Simulation summary

Within r2SCAN, H in an interstitial position (H$_{\mathrm{i}}$) in LaHoAl$_{4}$ (F$\bar{4}$3m, No. 216) (remark: 4f moments left out) is found to have a H–host binding energy for a single guest atom of -0.11 eV, a V(host + one H atom) − V(host) of 3.7 Å^3 and a M$_{tot}$(host cell + one H atom) − M$_{tot}$(host cell) of 0.00 μB.

H in an interstitial position (H$_{\mathrm{i}}$) in Ru$_{2}$BeSi (Fm$\bar{3}$m, No. 225) was studied in r2SCAN, where its H–host binding energy for a single guest atom equals -0.76 eV, its V(host + one H atom) − V(host) equals 2.8 Å^3 and its M$_{tot}$(host cell + one H atom) − M$_{tot}$(host cell) equals 0.00 μB.

H in an interstitial position (H$_{\mathrm{i}}$) in La$_{3}$Ni$_{4}$ (R$\bar{3}$m, No. 166) was studied in r2SCAN, where its H–host binding energy for a single guest atom equals 0.81 eV, its V(host + one H atom) − V(host) equals -3.1 Å^3 and its M$_{tot}$(host cell + one H atom) − M$_{tot}$(host cell) equals 1.75 μB.

Within r2SCAN, H in an interstitial position (H$_{\mathrm{i}}$) in CuAl$_{3}$Te$_{5}$ (P1, No. 1) is found to have a H–host binding energy for a single guest atom of -1.17 eV, a V(host + one H atom) − V(host) of 7.5 Å^3 and a M$_{tot}$(host cell + one H atom) − M$_{tot}$(host cell) of 0.77 μB.

H in an interstitial position (H$_{\mathrm{i}}$) in ZrCu$_{4}$Al$_{8}$ (I4/mmm, No. 139) was studied in BEEF-vdW, where its H–host binding energy for a single guest atom equals -0.84 eV, its V(host + one H atom) − V(host) equals 2.8 Å^3 and its M$_{tot}$(host cell + one H atom) − M$_{tot}$(host cell) equals 0.00 μB.

Within r2SCAN, interstitial H in SmPdIn (P-62m) (remark: 4f moments left out) is found to have a H–host binding energy for a single guest atom of 0.54 eV, a V(host + one H atom) − V(host) of 4.3 Å^3 and a M$_{tot}$(host cell + one H atom) − M$_{tot}$(host cell) of 0.00 μB.

Within r2SCAN, interstitial H in Ru4AlSi3 (P4/mmm) is found to have a H–host binding energy for a single guest atom of -0.90 eV, a V(host + one H atom) − V(host) of 3.1 Å^3 and a M$_{tot}$(host cell + one H atom) − M$_{tot}$(host cell) of 0.00 μB.

H in an interstitial position (H$_{\mathrm{i}}$) in Sr$_{4}$Al$_{5}$ (P$\bar{3}$m1, No. 164) was studied in r2SCAN, where its H–host binding energy for a single guest atom equals 0.47 eV, its V(host + one H atom) − V(host) equals -4.0 Å^3 and its M$_{tot}$(host cell + one H atom) − M$_{tot}$(host cell) equals 0.00 μB.

H in an interstitial position (H$_{\mathrm{i}}$) in Zr$_{6}$Pd$_{11}$ (C2/m, No. 12) was studied in r2SCAN, where its H–host binding energy for a single guest atom equals 0.39 eV, its V(host + one H atom) − V(host) equals 3.5 Å^3 and its M$_{tot}$(host cell + one H atom) − M$_{tot}$(host cell) equals 0.00 μB.

Within r2SCAN, H in an interstitial position (H$_{\mathrm{i}}$) in Hf$_{6}$Co$_{7}$Ga$_{16}$ (Fm$\bar{3}$m, No. 225) is found to have a H–host binding energy for a single guest atom of 0.61 eV, a V(host + one H atom) − V(host) of -2.2 Å^3 and a M$_{tot}$(host cell + one H atom) − M$_{tot}$(host cell) of -2.42 μB.

Within r2SCAN, H in an interstitial position (H$_{\mathrm{i}}$) in GdCu$_{4}$Al$_{8}$ (I4/mmm, No. 139) is found to have a H–host binding energy for a single guest atom of -0.71 eV, a V(host + one H atom) − V(host) of 2.6 Å^3 and a M$_{tot}$(host cell + one H atom) − M$_{tot}$(host cell) of 14.54 μB.

Within r2SCAN, H in an interstitial position (H$_{\mathrm{i}}$) in Mg$_{3}$Pd (P6$_{3}$cm, No. 185) is found to have a H–host binding energy for a single guest atom of 0.09 eV, a V(host + one H atom) − V(host) of 2.2 Å^3 and a M$_{tot}$(host cell + one H atom) − M$_{tot}$(host cell) of 0.00 μB.

Within r2SCAN, H in an interstitial position (H$_{\mathrm{i}}$) in Th$_{4}$CuAl$_{7}$ (P$\bar{6}$m2, No. 187) is found to have a H–host binding energy for a single guest atom of 0.87 eV, a V(host + one H atom) − V(host) of 0.6 Å^3 and a M$_{tot}$(host cell + one H atom) − M$_{tot}$(host cell) of 0.00 μB.

Interstitial H in SrNdThAl6 (P6mm) was studied in r2SCAN (remark: 4f moments left out), where its H–host binding energy for a single guest atom equals 0.39 eV, its V(host + one H atom) − V(host) equals -1.5 Å^3 and its M$_{tot}$(host cell + one H atom) − M$_{tot}$(host cell) equals 0.00 μB.

Interstitial H in YNi4Ge2 (P42/mnm) was studied in r2SCAN, where its H–host binding energy for a single guest atom equals 0.11 eV, its V(host + one H atom) − V(host) equals 3.8 Å^3 and its M$_{tot}$(host cell + one H atom) − M$_{tot}$(host cell) equals 0.00 μB.

Within r2SCAN, interstitial H in ZrSi2 (Cmcm) is found to have a H–host binding energy for a single guest atom of -0.98 eV, a V(host + one H atom) − V(host) of 3.1 Å^3 and a M$_{tot}$(host cell + one H atom) − M$_{tot}$(host cell) of 0.00 μB.

H in an interstitial position (H$_{\mathrm{i}}$) in PrPdCu$_{4}$ (F$\bar{4}$3m, No. 216) was studied in BEEF-vdW (remark: 4f moments left out), where its H–host binding energy for a single guest atom equals -0.10 eV, its V(host + one H atom) − V(host) equals 3.6 Å^3 and its M$_{tot}$(host cell + one H atom) − M$_{tot}$(host cell) equals 0.00 μB.

Within r2SCAN, H in an interstitial position (H$_{\mathrm{i}}$) in Nd$_{3}$Lu$_{4}$Mg$_{13}$ (P4mm, No. 99) (remark: 4f moments left out) is found to have a H–host binding energy for a single guest atom of 1.25 eV, a V(host + one H atom) − V(host) of 2.1 Å^3 and a M$_{tot}$(host cell + one H atom) − M$_{tot}$(host cell) of 0.98 μB.

H in an interstitial position (H$_{\mathrm{i}}$) in AlBO$_{3}$ (aluminum orthoborate) (C2/c, No. 15) was studied in r2SCAN, where its H–host binding energy for a single guest atom equals -4.21 eV, its V(host + one H atom) − V(host) equals 7.7 Å^3 and its M$_{tot}$(host cell + one H atom) − M$_{tot}$(host cell) equals 1 μB.

Within r2SCAN, interstitial H in LaNi4Cd (Pmma) is found to have a H–host binding energy for a single guest atom of 0.36 eV, a V(host + one H atom) − V(host) of 3.7 Å^3 and a M$_{tot}$(host cell + one H atom) − M$_{tot}$(host cell) of 0.00 μB.

Within r2SCAN, H in an interstitial position (H$_{\mathrm{i}}$) in DyRe$_{2}$SiC (Cmcm, No. 63) (remark: 4f moments left out) is found to have a H–host binding energy for a single guest atom of -0.63 eV, a V(host + one H atom) − V(host) of 2.2 Å^3 and a M$_{tot}$(host cell + one H atom) − M$_{tot}$(host cell) of 0.00 μB.

Within r2SCAN, H in an interstitial position (H$_{\mathrm{i}}$) in Gd$_{5}$Ni$_{2}$ (C2/c, No. 15) is found to have a H–host binding energy for a single guest atom of 0.89 eV, a V(host + one H atom) − V(host) of -1.3 Å^3 and a M$_{tot}$(host cell + one H atom) − M$_{tot}$(host cell) of -0.29 μB.

Within r2SCAN, H in an interstitial position (H$_{\mathrm{i}}$) in Mo$_{3}$Ge$_{4}$Si$_{2}$ (Pnma, No. 62) is found to have a H–host binding energy for a single guest atom of -0.88 eV, a V(host + one H atom) − V(host) of 3.1 Å^3 and a M$_{tot}$(host cell + one H atom) − M$_{tot}$(host cell) of 0.00 μB.

H in an interstitial position (H$_{\mathrm{i}}$) in HoPtIn (P$\bar{6}$2m, No. 189) was studied in r2SCAN (remark: 4f moments left out), where its H–host binding energy for a single guest atom equals 0.39 eV, its V(host + one H atom) − V(host) equals 5.4 Å^3 and its M$_{tot}$(host cell + one H atom) − M$_{tot}$(host cell) equals 0.00 μB.